First-principles data

Q: What does GGA-PBEsol give for TiMo2Nb3C3 (titanium molybdenum niobium carbide) (R3, rhombohedral)?
A: The V/N is 13 A^3/atom.

Task: estimate the RPA@r2SCAN result for AgAlB4 (Immm).
Answer: heat of formation 0.3 eV per atom

Task: estimate the DFT-LDA result for VRuGe (vanadium ruthenium germanide) (P-6m2, hexagonal) (on the lattice of NbRuGe).
Answer: electronic DOS in a window of about ±0.2 eV centered on the Fermi energy 0.778 states/eV per atom and avg. Fermi velocity v_F 3.791 10⁵ m/s

Q: What does N12 give for MnHg3Se4 (manganese mercury selenide) (P-42m, tetragonal)?
A: The highest spin magnetic moment among all atomic sites is 4.075 μB.